Simulation summary

formula; system; theory; remark; Sn···O separation of the attacked centre and the leaving atom [Å]; d(Sn–O) between the attacked atom and the O from the molecule [Å]; d(O_molecule–H_transferred) [Å]; d(O_leaving–H_transferred) [Å]
ZnSnO3 with an amorphous structure; reaction Sn-O + H2O → Sn-OH + H-O of one molecule with one Sn-O bond, product, typical 2.03 Å bond, attacked Sn [6 O], leaving O [1 Zn, 2 Sn, 106° and 128° to the bond]; r²SCAN+rVV10; "a learned potential made the glass; other bonds change too; the molecule falls apart with no barrier; the attacked bond doesn't fully break"; 2.20; 2.29; 2.28; 1.02
SnO2 with an amorphous structure; reaction Sn-O + H2O → Sn-OH + H-O of one molecule with one Sn-O bond, after reaction at a single typical 2.22 Å bond, target Sn originally 7-fold coordinated by O, leaving O 3-fold by Sn at 113° and 139° to the bond; r²SCAN+rVV10; "a learned potential made the glass; other bonds change too; the attacked bond doesn't fully break"; 2.24; 2.35; 3.34; 0.98